{"formula": "hydroxylated α-cristobalite SiO₂(101) with 4.9 single silanols per nm²", "case": "reaction O-Cu(hfac)* + N2H4 → O-Cu(NHNH2)* + Hhfac (co-reactant's ligand exchange; following O-H* + Cu(hfac)2 → O-Cu(hfac)* + Hhfac; the grafted Cu is bonded to one O of the surface), 1.63 nm² cell", "xc": "r2SCAN+rVV10", "ZPE shift of the forward reaction barrier, from the adsorbed state [eV]": -0.21, "zero-point vibrational contribution to the energy of the activated complex, relative to the separated reactants [eV]": -0.08, "change in zero-point energy on adsorption, before reaction [eV]": 0.12, "zero-point vibrational contribution to the energy of reaction, from isolated reactants to isolated products [eV]": 0.03}
{"formula": "dimer-reconstructed Ge(100)-(2×1) surface with each dimer atom capped by one H", "case": "etch step Br(g) → Br (on its neighbour Ge), with none of the surface's bonds parted (the first reaction of Br• near the Ge-Ge back bond of (*Ge)GeBr3; once the site has reacted with 2 HBr), 1.28 nm² cell", "xc": "r2SCAN+rVV10", "remark": "its electronic state is in doubt; the etchant has already bound at the start; the saddle may be that of another motion", "ZPE correction to Ea, referenced to the start of the path [eV]": -0.01}